Calculated properties

CdRb2O2 (Ibam, no. 72) by r²SCAN+D3(BJ) (remark: without LO-TO splitting) → highest Γ-point phonon frequency 438 cm⁻¹
NbMoCN (R3m), on the lattice of NbZrCN by HSE06 → wavenumber of the lowest-lying optical phonon at the Brillouin zone centre (negative if imaginary) 126.3 cm⁻¹
Sc3C (R-3c), on the lattice of Sc3O by LDA → density of states within about 0.2 eV of the Fermi energy 1.342 states/eV per atom
iron chromium sulfide (FeCr2S4) (C2/m, no. 12), at 12 gigapascals by PBEsol → density of states within about 0.2 eV of the Fermi energy 0.550 states/eV per atom
Ba3La (P-6m2), on the lattice of Ba3Sr by r2SCAN → (ρλ)_c 38.73 10⁻¹⁶ Ω m²
PtSr2H4 (I4/mmm, no. 139), biaxial ε∥ = +2%, (001) plane by vdW-DF3-opt1 → wavenumber of the lowest-lying optical phonon at the Brillouin zone centre (negative if imaginary) 82.73 cm⁻¹
SnZnBeSiP4 (I-4, no. 82), with the lattice vectors of BeCdSnSiP4 by PBEsol → static dielectric constant κ 13.3
Sc2Ca3O6 (I4/mmm, no. 139) by vdW-DF2 (remark: doubtful) → me* 1.63 m_0